Calculations on the vanadium manganese cobalt silicide V₂Mn₃CoSi₂ (R3m) with PET-OMat-S (machine-learned potential) (remark: without LO-TO splitting) yield a maximum zone-center phonon frequency (no LO-TO splitting) of 365 cm⁻¹.
Calculations on CaMg₄Ag₂ intermetallic (P4₂/mnm) with DFT-PBEsol (remark: without LO-TO splitting) yield a maximum zone-center phonon frequency (no LO-TO splitting) of 302 cm⁻¹.
With DFT-PBEsol, we obtain for NiAu₈ intermetallic (I4/mmm) (remark: without LO-TO splitting) a maximum zone-center phonon frequency (no LO-TO splitting) of 153 cm⁻¹.
Calculations on the strontium palladium copper germanide SrPdCuGe₂ (I-4m2) with DFT-PBEsol (remark: without LO-TO splitting) yield a maximum zone-center phonon frequency (no LO-TO splitting) of 214 cm⁻¹.
Calculations on the gold tin antimonide Au₂SnSb₂ (R-3m) with DFT-PBEsol (remark: without LO-TO splitting) yield a maximum zone-center phonon frequency (no LO-TO splitting) of 124 cm⁻¹.
With DFT-PBEsol, we obtain for the thallium zirconium bromide Tl₂ZrBr₆ (C2/m) (remark: without LO-TO splitting) a maximum zone-center phonon frequency (no LO-TO splitting) of 222 cm⁻¹.
With EAM (force field), we obtain for Pt₄PdNi₅ intermetallic (P4/mmm) (remark: without LO-TO splitting) a maximum zone-center phonon frequency (no LO-TO splitting) of 249 cm⁻¹.
With DFT-PBEsol, we obtain for Ru₂PtGa₃ intermetallic (Cmmm) (remark: without LO-TO splitting) a maximum zone-center phonon frequency (no LO-TO splitting) of 246 cm⁻¹.
Calculations on BaAg₃Sn intermetallic (I4mm) with PET-MAD-S 1.6 (machine-learned potential) (remark: without LO-TO splitting) yield a maximum zone-center phonon frequency (no LO-TO splitting) of 162 cm⁻¹.
With DFT-PBEsol, we obtain for the lanthanum platinum selenide La₂PtSe (P6₃/mmc) (remark: without LO-TO splitting) a maximum zone-center phonon frequency (no LO-TO splitting) of 158 cm⁻¹.
With DFT-PBEsol, we obtain for ordered Cd₀.₂Zn₀.₈Se₀.₄Te₀.₆ (R3m) (remark: without LO-TO splitting) a maximum zone-center phonon frequency (no LO-TO splitting) of 223 cm⁻¹.
Calculations on LaPt4Zn2Al (R-3m) with PET-MAD-S 1.6 (machine-learned potential) (remark: without LO-TO splitting) yield a maximum zone-center phonon frequency (no LO-TO splitting) of 360 cm⁻¹.
Calculations on Bi1 Sb3 Se6 (P2₁/m) with MACE-MPA-0 (machine-learned potential) (remark: without LO-TO splitting) yield a maximum zone-center phonon frequency (no LO-TO splitting) of 201 cm⁻¹.
Calculations on ordered Mg₀.₅Zn₀.₅HfPt₂ (R-3m) with DFT-PBEsol (remark: without LO-TO splitting) yield a maximum zone-center phonon frequency (no LO-TO splitting) of 288 cm⁻¹.
Calculations on La1 O6 Sb1 Zr1 (P312) with MACE-MPA-0 (machine-learned potential) (remark: without LO-TO splitting) yield a maximum zone-center phonon frequency (no LO-TO splitting) of 626 cm⁻¹.
Calculations on MgSc3Zn (Cmcm) with PET-OMat-S (machine-learned potential) (remark: without LO-TO splitting) yield a maximum zone-center phonon frequency (no LO-TO splitting) of 269 cm⁻¹.
Calculations on SnHg3Se4 (I-42m) with PET-OMAD-S (machine-learned potential) (remark: without LO-TO splitting) yield a maximum zone-center phonon frequency (no LO-TO splitting) of 161 cm⁻¹.
Calculations on the hafnium cobalt silicide HfCoSi (I4/mmm) with DFT-PBEsol (remark: without LO-TO splitting) yield a maximum zone-center phonon frequency (no LO-TO splitting) of 421 cm⁻¹.
Calculations on Zr₄FeAg intermetallic (P4/mcc) with DFT-PBEsol (remark: without LO-TO splitting) yield a maximum zone-center phonon frequency (no LO-TO splitting) of 268 cm⁻¹.
With DFT-PBEsol, we obtain for MgIr₈ intermetallic (I4/mmm) (remark: without LO-TO splitting) a maximum zone-center phonon frequency (no LO-TO splitting) of 345 cm⁻¹.
With PET-MAD-S 1.6 (machine-learned potential), we obtain for Cu2 Ge1 Hg1 S1 Se3 (Cm) (remark: without LO-TO splitting) a maximum zone-center phonon frequency (no LO-TO splitting) of 316 cm⁻¹.
With PET-MAD-S 1.6 (machine-learned potential), we obtain for YScGa (Pnma) (remark: without LO-TO splitting) a maximum zone-center phonon frequency (no LO-TO splitting) of 230 cm⁻¹.
With PET-OMat-S (machine-learned potential), we obtain for the titanium vanadium silicide Ti₂VSi₃ (Amm2) (remark: without LO-TO splitting) a maximum zone-center phonon frequency (no LO-TO splitting) of 392 cm⁻¹.
Calculations on ScTa₂Ga₄ intermetallic (I4/mmm) with MACE-MPA-0 (machine-learned potential) (remark: without LO-TO splitting) yield a maximum zone-center phonon frequency (no LO-TO splitting) of 199 cm⁻¹.